DFT results

Within DFT-PBEsol, intermetallic Ti$_3$Cu [Pm$\bar{3}$n, no. 223] is found to have a formation energy from the elements of -0.09 eV per atom.
Within hybrid DFT (HSE06), intermetallic Nb$_2$Ga [I4/mmm, no. 139] (remark: doubtful: it includes the strain energy of another functional's geometry) is found to have a formation energy from the elements of -0.26 eV per atom.
potassium tantalum bismuth oxide (K$_2$TaBiO$_6$) [Fm$\bar{3}$m, no. 225] was studied in rev-vdW-DF2, where its formation energy from the elements equals -2.07 eV per atom.
BaIn2Se4 [I422] was studied in DFT (r2SCAN), where its formation energy from the elements equals -1.24 eV per atom.
intermetallic Pt$_2$RhAl [P4/mmm, no. 123] was studied in RPA@PBEsol (remark: doubtful: it includes the strain energy of another functional's geometry), where its formation energy from the elements equals -0.66 eV per atom.
BaSr2V2O8 [R3m] was studied in DFT-PBEsol, where its formation energy from the elements equals -2.92 eV per atom.
intermetallic ScGa$_2$ [P6/mmm, no. 191] was studied in OFR2, where its formation energy from the elements equals -0.59 eV per atom.
Within TM, ZrHfRu2 [P4/mmm] is found to have a formation energy from the elements of -0.74 eV per atom.
CsRbH2Br4 [I422] was studied in vdW-DF3-opt2, where its formation energy from the elements equals -1.25 eV per atom.
Within r²SCAN+SOC, MoSn3S6Se2 [C2/m] (remark: doubtful: it includes the strain energy of another functional's geometry) is found to have a formation energy from the elements of -0.44 eV per atom.
tin tungsten sulfide (SnWS$_4$) [P2/m, no. 10] was studied in r²SCAN+rVV10, where its formation energy from the elements equals -0.56 eV per atom.
Within hybrid DFT (HSE06), intermetallic TaNbFe [Imma, no. 74] is found to have a formation energy from the elements of 0.42 eV per atom.
magnesium mercury sulfide (Mg$_3$HgS$_4$) [Cmmm, no. 65] was studied in SevenNet-l3i5 (machine-learned potential), where its formation energy from the elements equals -1.00 eV per atom.
intermetallic FeAlGa [Fdd2, no. 43] was studied in r²SCAN+rVV10, where its formation energy from the elements equals -0.09 eV per atom.
Within PET-OMAD-S+D3(BJ) (machine-learned potential), AgCuCdGeSe$_4$ [I$\bar{4}$, no. 82] is found to have a formation energy from the elements of -0.21 eV per atom.
In$_3$Ga$_2$As$_4$Bi [R3m, no. 160] was studied in PET-OMAD-S (machine-learned potential), where its formation energy from the elements equals -0.13 eV per atom.